Q: What does PBEsol give for Al4NP2As in No. 25?
A: The lowest optical phonon at the zone centre (negative if imaginary) is 87.76 cm⁻¹.

Task: estimate the PBEsol result for TaCs3S2Se2 in No. 42 (+1% isotropic strain within the (001) plane).
Answer: lowest optical phonon at the zone centre (negative if imaginary) 33.72 cm⁻¹

Q: What does PET-OMat-S (machine-learned potential) give for PbSi4GeC4 in No. 8?
A: The lowest optical phonon at the zone centre (negative if imaginary) is 89.56 cm⁻¹.

Q: What does SevenNet-0 (machine-learned potential) give for ZrCoF6 in No. 148 (at p = 3 GPa)?
A: The lowest optical phonon at the zone centre (negative if imaginary) is 99.95 cm⁻¹.

Q: What does HSE06 give for Zn4BeS4Te in No. 160 (ε_[11-20] = -3.6%, uniaxial)?
A: The lowest optical phonon at the zone centre (negative if imaginary) is 37.34 cm⁻¹.

Q: What does r²SCAN give for Au4Cd2Sn3BiSb2 in I-42m?
A: The lowest optical phonon at the zone centre (negative if imaginary) is 29.58 cm⁻¹.

Task: estimate the PBEsol result for SrO3 in Aea2 (+1.5% shear strain between [100] and [010]).
Answer: lowest optical phonon at the zone centre (negative if imaginary) 58.23 cm⁻¹, mean electronic relative permittivity 3.104 and long-wavelength refractive index (mean over directions) 1.762

Q: What does HSE06 give for ZnTe in P63mc?
A: The lowest optical phonon at the zone centre (negative if imaginary) is 26.70 cm⁻¹.

Q: What does HSE06 give for Ba4Ge3O10 in I4/mmm (-0.75% uniaxial strain along [110])?
A: The lowest optical phonon at the zone centre (negative if imaginary) is 66.09 cm⁻¹.

Task: estimate the PBEsol result for GaCu2Si in No. 123.
Answer: lowest optical phonon at the zone centre (negative if imaginary) 27.01 cm⁻¹

Q: What does PBEsol give for TiHfN2S in No. 107 (+1% (001) biaxial strain, out-of-plane dimension fixed)?
A: The lowest optical phonon at the zone centre (negative if imaginary) is 70.93 cm⁻¹.

Q: What does PBEsol give for GaZn3ScO6 in No. 160?
A: The lowest optical phonon at the zone centre (negative if imaginary) is 59.33 cm⁻¹, the mean electronic relative permittivity is 4.522, the mean lattice thermal conductivity at 300 K is 17.04 W/(m K), the lattice thermal conductivity across the c axis at 300 K is 21.33 W/(m K), the mean lattice thermal conductivity at 300 K with a single isotope of each element is 17.75 W/(m K) and the long-wavelength refractive index (mean over directions) is 2.127.

Q: What does PET-MAD-S 1.6 (machine-learned potential) give for Cs3Fr3H2Br4 in No. 12?
A: The lowest optical phonon at the zone centre (negative if imaginary) is 17.74 cm⁻¹.

Task: estimate the PET-OMat-S (machine-learned potential) result for Co5Cr in No. 65.
Answer: lowest optical phonon at the zone centre (negative if imaginary) 174.8 cm⁻¹

Task: estimate the HISS result for Pd5Mn in No. 189 (remark: not the ground state).
Answer: lowest optical phonon at the zone centre (negative if imaginary) 77.05 cm⁻¹

Task: estimate the r²SCAN result for Al2GaPAs2 in No. 119 (ε_[001] = +2%, uniaxial).
Answer: lowest optical phonon at the zone centre (negative if imaginary) 88.34 cm⁻¹, mean lattice thermal conductivity at 300 K 35.13 W/(m K), lattice thermal conductivity across the c axis at 300 K 38.99 W/(m K) and mean lattice thermal conductivity at 300 K with a single isotope of each element 35.66 W/(m K)

Task: estimate the r²SCAN result for Co4NiTi in No. 216 (remark: doubtful).
Answer: lowest optical phonon at the zone centre (negative if imaginary) 16.35 cm⁻¹

Q: What does PET-MAD-S 1.6 (machine-learned potential) give for Au3Ba2Si in No. 25?
A: The lowest optical phonon at the zone centre (negative if imaginary) is 54.11 cm⁻¹.

Task: estimate the PET-OMat-S (machine-learned potential) result for AlCo2Fe2 in No. 166.
Answer: lowest optical phonon at the zone centre (negative if imaginary) 197.6 cm⁻¹

Task: estimate the HSE06 result for V2Cu3O8 in No. 2.
Answer: lowest optical phonon at the zone centre (negative if imaginary) 83.33 cm⁻¹

Task: estimate the PBEsol result for LuNaAs2O7 in No. 5.
Answer: lowest optical phonon at the zone centre (negative if imaginary) 20.03 cm⁻¹, mean electronic relative permittivity 3.197 and long-wavelength refractive index (mean over directions) 1.788

Task: estimate the PBEsol result for RuRh2Pt in I-4m2.
Answer: lowest optical phonon at the zone centre (negative if imaginary) 165.8 cm⁻¹, resistivity from phonons at 300 K (in the basal plane) 7.579 μΩ cm, resistivity from phonons at 300 K (along c) 9.216 μΩ cm, electron-phonon coupling constant λ 0.391 and electrons' mean free path at 300 K 6.213 nm

Q: What does MACE-MPA-0 (machine-learned potential) give for RhV4 in No. 12?
A: The lowest optical phonon at the zone centre (negative if imaginary) is 113.8 cm⁻¹.

Task: estimate the PET-OMat-S (machine-learned potential) result for VRuSi in I4mm.
Answer: lowest optical phonon at the zone centre (negative if imaginary) 223.5 cm⁻¹

Task: estimate the r²SCAN result for Al5As2Sb3 in No. 166 (-2% isotropic strain within the (11-20) plane).
Answer: lowest optical phonon at the zone centre (negative if imaginary) 46.93 cm⁻¹

Q: What does PET-OMat-S (machine-learned potential) give for B19 PtTi in No. 51?
A: The lowest optical phonon at the zone centre (negative if imaginary) is 64.98 cm⁻¹.

Task: estimate the PBEsol result for SnPtTe4 in P2/m.
Answer: lowest optical phonon at the zone centre (negative if imaginary) 27.10 cm⁻¹

Task: estimate the r²SCAN result for CdZnSSe in No. 8.
Answer: lowest optical phonon at the zone centre (negative if imaginary) 41.28 cm⁻¹, mean electronic relative permittivity 5.885 and long-wavelength refractive index (mean over directions) 2.426

Task: estimate the PBEsol result for CuAgZn in No. 156.
Answer: lowest optical phonon at the zone centre (negative if imaginary) 71.62 cm⁻¹, resistivity from phonons at 300 K (in the basal plane) 4.652 μΩ cm, resistivity from phonons at 300 K (along c) 4.105 μΩ cm and electron-phonon coupling constant λ 0.290

Q: What does PBEsol give for Zr4N in No. 221?
A: The lowest optical phonon at the zone centre (negative if imaginary) is 166.8 cm⁻¹.

Q: What does PBEsol give for W3NbCN3 in No. 187?
A: The lowest optical phonon at the zone centre (negative if imaginary) is 150.7 cm⁻¹, the resistivity from phonons at 300 K (in the basal plane) is 20.94 μΩ cm, the resistivity from phonons at 300 K (along c) is 15.91 μΩ cm, the electron-phonon coupling constant λ is 0.496 and the electrons' mean free path at 300 K is 7.114 nm.

Task: estimate the EAM (force field) result for AlAg2Pd2 in No. 139 (remark: doubtful: it relaxed to a cell whose proportions differ from the given one's by over 8%).
Answer: lowest optical phonon at the zone centre (negative if imaginary) 63.82 cm⁻¹